Crystal & System & Theory & Remark & Theoretical VBM–CBM gap (counting any defect levels) [eV] \\
\hline
cation-deficient wurtzite Zn0.67Mg0.33O with 2.08% of cation sites vacant to compensate Ga on 4.17% of cation sites & stress-free, one quasi-random Zn29Mg16Ga2O48 cell & HSE06 on r2SCAN+rVV10 geometries & this method missed its lab check & 2.77 \\